When a (111)-oriented triclinic ScSb₅O₁₄ surface (space group #2) (on: cation) is calculated with r2SCAN meta-GGA (remark: with the H2O and NH3 split), the E_ads(H₂O) − E_ads(NH₃) on a metal or metalloid ion is -0.40 eV.